Simulation summary

MoO2NCl* → MoO2Cl* + N* on the Mo/N-terminated β-Mo2N(001) surface was studied in rev-vdW-DF2, where its Mo-N distance in the transition state (breaking bond) equals 3.22 Å, its magnitude of the transition state's imaginary frequency (rigid slab) equals 162 cm-1, its net Bader charge on the adsorbate in the transition state equals -1.96 e and its zero-point correction to the forward barrier equals -0.02 eV.